(1 0 0) Al3Zr2 surface (space group Fdd2), 11.9 Å thick film / DFT-r2SCAN / WF 3.83 eV
(0001) Sn3Au2 surface (space group P63/mmc), 19.7 Å thick film / SG4 / WF 4.08 eV
GaAuMg6, (100) slab, t_film ≈ 7 Å, surface ∥ parent {110}_tet, Al replacing the outermost Mg / DFT-r2SCAN / WF 4.35 eV
(11-20) RhIrMg4Ge2 surface (space group P-6m2), 8.5 Å thick film / DFT-PBEsol / WF 4.17 eV
(1 1 0) AlPt2Hf2Sb surface (space group I-42d), 6.6 Å thick film / DFT-HSE06 / WF 4.13 eV
(10-11) Ti2Se3 surface (space group R-3c), 10.3 Å thick film / optPBE-vdW / WF 5.14 eV
Sc4AgIn2Ga (space group R-3m), (10-10) surface, 5.6 Å film / optPBE-vdW / WF 3.83 eV
(0 0 1) Sn4Au5 surface (space group I4/m), 8.1 Å thick film / DFT-HSE06 / WF 4.46 eV